Computed values

DFT (PBEsol) predicts that Sn₂YZn in P4/mmm (on the lattice of MgYSn2) has an ab-plane ρ × λ of 10.27 10⁻¹⁶ Ω m² and a bulk resistivity × MFP, c direction of 12.55 10⁻¹⁶ Ω m².
PET-OMat-S (machine-learned potential) gives TiRu3 in Pm-3m a volume of 14.3 Å^3/atom.